Calculated properties

With HSE06, we obtain for Hf-site Ti (TiHf) in ferroelectric orthorhombic HfO2 (total magnetization (μB): 2 for q = +2, 1 for q = +1) (remark: the same atoms are lower as another defect) a ΔQ in the one-dimensional configuration coordinate diagram (+2/+1) of 3.48 amu^½ Å and a ΔR_max between charge states +2 and +1 of 0.17 Å.